Computed values

[r2SCAN+rVV10] CuGaSe2(110) [I-42d]/NaTmS2(10-14) [R-3m] interface, fit 2: work of separation = 0.545 J/m2, smallest cross-interface atomic separation = 2.23 Å, interfacial dipole shift = 1.53 eV
[r2SCAN+rVV10] FeAl3Si2(001) [Pbcn]/HoAs(100) [Fm-3m] interface: work of separation = 1.28 J/m2, smallest cross-interface atomic separation = 2.40 Å, ΔΦ (FeAl3Si2 relative to HoAs) = 0.461 eV
[r2SCAN+rVV10] PtF4(010) [Fdd2]/Sr3Ti2O7(001) [I4/mmm] interface: work of separation = 1.24 J/m2, smallest cross-interface atomic separation = 2.52 Å, interfacial dipole shift = 5.57 eV
[r2SCAN+rVV10 with HSE06 band edges] P63/mmc Zr2InN(0001) on P-3m1 ZrSe2(0001) (remark: this method failed a lab check: a barrier's change between two metals on one substrate): n-type Schottky barrier = 0.156 eV, p-type Schottky barrier = 0.690 eV
[r2SCAN+rVV10] CdI2/MgPSe3 bilayer: binding energy Eb = 10.3 meV/Å², separation between the two sheets = 3.71 Å, dipole-induced potential step at the interface = -0.0153 eV
[r2SCAN with HSE06 band edges] Ge(001) covered by Y3Ge5: n-type Schottky barrier = 0.395 eV, p-type Schottky barrier = 0.258 eV
[r2SCAN+rVV10 with HSE06 band edges] Ag(111)/SrSnO3(001) interface: n-type Schottky barrier = 0.387 eV
[r2SCAN+rVV10] BaF2(110) [Fm-3m]/Lu2O3(110) [Ia-3] interface: work of separation = 1.03 J/m2, smallest cross-interface atomic separation = 2.17 Å, interfacial dipole shift = -0.900 eV
[r2SCAN with HSE06 band edges] Pb in contact with a-ZrO2 (remark: a learned potential made the glass; doubtful): p-type Schottky barrier = 3.78 eV
[r2SCAN+rVV10 with HSE06 band edges] GeS(001) [Pnma]/SiO2(110) [I-42d] interface: valence band offset ΔEv (positive if lower in SiO2) = 4.23 eV, conduction band offset ΔEc (positive if lower in SiO2) = -1.91 eV
[r2SCAN+rVV10 with HSE06 band edges] K2O(111) [Fm-3m] contacted by TiN(100) [Fm-3m] (remark: this method failed a lab check: a barrier's change between two metals on one substrate): n-type Schottky barrier = 2.36 eV, p-type Schottky barrier = 0.850 eV
[r2SCAN+rVV10] TiRu(110) [Pm-3m]/GeF2(011) [P212121] interface: smallest cross-interface atomic separation = 2.01 Å, interfacial dipole shift = -0.0255 eV
[r2SCAN+rVV10 with HSE06 band edges] P63/mmc Na3P(0001) on Fm-3m PbSe(111): valence band offset ΔEv (positive if lower in PbSe) = -0.0787 eV, conduction band offset ΔEc (positive if lower in PbSe) = 0.768 eV
[r2SCAN+rVV10] CaAl4O7(110) [C2/c]/Sr2PdO3(001) [Immm] interface: work of separation = 1.50 J/m2, smallest cross-interface atomic separation = 1.77 Å, interfacial dipole shift = 1.67 eV
[DFT (r2SCAN)] wurtzite AlN (space group P63mc): shear modulus G = 133 GPa, elastic modulus (E) = 329 GPa [experiment: shear modulus 131 GPa (ceramic, average over several tests, plate impact tests), Young's modulus 310 GPa (ceramic, 99.8% pure)]
[r2SCAN+rVV10] AuSn4(010) [Ccce]/LaSF(001) [P4/nmm] interface: smallest cross-interface atomic separation = 2.48 Å, interfacial dipole shift = -0.382 eV
[r2SCAN+rVV10 with HSE06 band edges] ZrO2(100) [Pca21] contacted by MoP(10-10) [P-6m2] (remark: this method failed a lab check: a barrier's change between two metals on one substrate): n-type Schottky barrier = 1.49 eV, p-type Schottky barrier = 4.01 eV
[hybrid DFT (HSE06)] BaCu2O2 (space group I41/amd): computed minimum direct band gap = 2.58 eV, computed Eg (with SOC) = 2.55 eV
[DFT (r2SCAN)] Fe5Ni6Ge (space group P4/mmm): shear modulus G = 74 GPa, elastic modulus (E) = 197 GPa
[r2SCAN+rVV10] CaSnO3(10-14) [R-3]/K2HgO2(001) [I4/mmm] interface, fit 2: work of separation = 0.395 J/m2, smallest cross-interface atomic separation = 2.31 Å, interfacial dipole shift = 2.07 eV
[a dielectric-dependent hybrid + spin-orbit coupling] BaTiO3/SrHf0.75Ti0.25O3 on KTaO3(001): valence band offset ΔEv (positive if lower in SrHf0.75Ti0.25O3) = 0.528 eV, computed energy gap of BaTiO3 = 3.20 eV, computed energy gap of SrHf0.75Ti0.25O3 = 4.92 eV
[HSE06 with r2SCAN's spin-orbit shift] YOBr/HfS3 bilayer: computed energy gap of HfS3 = 1.94 eV, computed energy gap of YOBr = 5.89 eV
[DFT (r2SCAN)] Sc3InO (space group Pm-3m): exothermicity of the reaction with Mg(s) = 0.00 eV per Mg atom, relative mass increase Δm/m0 for the first Mg uptake step = 0.0 %
[HSE06 + spin-orbit coupling] InxGa1−xAs (x = 0.375)/In0.125Al0.4375Ga0.4375As heterojunction (substrate: In0.375Al0.625As(001)): conduction band offset ΔEc (positive if lower in In0.375Ga0.625As) = 0.556 eV, valence band offset ΔEv (positive if lower in In0.125Al0.4375Ga0.4375As) = 0.171 eV, computed energy gap of In0.375Ga0.625As = 0.726 eV, computed energy gap of In0.125Al0.4375Ga0.4375As = 1.45 eV
[r2SCAN+rVV10 with HSE06 band edges] SrNb2O6(101) [P21/c] contacted by Pt(100) [Fm-3m] (remark: this method failed a lab check: a barrier's change between two metals on one substrate): n-type Schottky barrier = 1.21 eV, p-type Schottky barrier = 3.30 eV
[r2SCAN+rVV10] ZrC(100) [Fm-3m]/Au(100) [Fm-3m] interface: work of separation = 2.30 J/m2, smallest cross-interface atomic separation = 2.17 Å, ΔΦ (ZrC relative to Au) = -1.09 eV
[r2SCAN+rVV10] Fm-3m SrO(100) on Cmcm Ca3VN3(100): work of separation = 1.02 J/m2, smallest cross-interface atomic separation = 2.31 Å, interfacial dipole shift = -0.338 eV
[r2SCAN+rVV10 with HSE06 band edges] SnS2/PtTe2 bilayer (remark: unreliable, as it has next to no gap; this method failed a lab check: barrier for holes): valence band offset ΔEv (positive if lower in SnS2) = 2.69 eV
[dielectric-dependent PBE0] a-La0.9Ca0.1O1.45 on top of 4H-SiC (remark: a learned potential made the glass): computed insulator band gap = 4.76 eV
[r2SCAN+rVV10 with HSE06 band edges] BaSrTi2O6(110) [I4mm] [perovskite (100)]/AlP(100) [F-43m] interface, fit 2: valence band offset ΔEv (positive if lower in AlP) = -1.79 eV, conduction band offset ΔEc (positive if lower in AlP) = -0.747 eV
[HSE06 + spin-orbit coupling] AlAs1−xPx (x = 0.0625)/GaAs1−xPx (x = 0.3125) heterojunction (substrate: GaAs(110)): conduction band offset ΔEc (positive if lower in AlAs0.9375P0.0625) = 0.0288 eV, valence band offset ΔEv (positive if lower in GaAs0.6875P0.3125) = -0.510 eV, computed energy gap of AlAs0.9375P0.0625 = 1.99 eV, computed energy gap of GaAs0.6875P0.3125 = 1.50 eV
[HSE06 with r2SCAN's spin-orbit shift] BiOI on MoSeS: computed energy gap of MoSeS = 1.94 eV, computed energy gap of BiOI = 2.01 eV